{"compound": "tetragonal CaGeNi", "space_group": "No. 129", "system": "(100) facet, 12.4 Å film", "method": "DFT-PBEsol", "average DOS within approximately ±0.2 eV of the Fermi level [states/eV per atom]": 0.711}
{"compound": "Ca3Co4Ga2", "space_group": "C2/m", "system": "(010) surface, 6.1 Å film", "method": "DFT-HSE06", "average DOS within approximately ±0.2 eV of the Fermi level [states/eV per atom]": 0.232, "spin polarization P close to the Fermi level [%]": 84.04, "maximum local spin moment [μB]": 1.854}
{"compound": "trigonal Cu2LaSb2Sr", "space_group": "No. 164", "method": "DFT-HSE06", "average DOS within approximately ±0.2 eV of the Fermi level [states/eV per atom]": 0.305}
{"compound": "SrRhGa3", "space_group": "I4mm", "system": "(100) surface, 10.8 Å film", "method": "r2SCAN+SOC", "average DOS within approximately ±0.2 eV of the Fermi level [states/eV per atom]": 0.496}
{"compound": "tetragonal Al3V4", "space_group": "No. 139", "system": "(100) facet, 4.7 Å film", "method": "DFT (LDA)", "average DOS within approximately ±0.2 eV of the Fermi level [states/eV per atom]": 0.779}
{"compound": "rhombohedral BaGa4Pt2Rh", "space_group": "No. 166", "system": "(10-10) facet, 3.7 Å film", "method": "DFT-r2SCAN", "remark": "doubtful", "average DOS within approximately ±0.2 eV of the Fermi level [states/eV per atom]": 0.576}
{"compound": "tetragonal Bi2IrSc4", "space_group": "No. 140", "system": "(100) facet, 11.0 Å film", "method": "DFT-PBEsol", "average DOS within approximately ±0.2 eV of the Fermi level [states/eV per atom]": 0.702}
{"compound": "MgLaSi2", "space_group": "I41/amd", "system": "(110) surface, 6.0 Å film", "method": "r2SCAN+SOC", "average DOS within approximately ±0.2 eV of the Fermi level [states/eV per atom]": 0.493}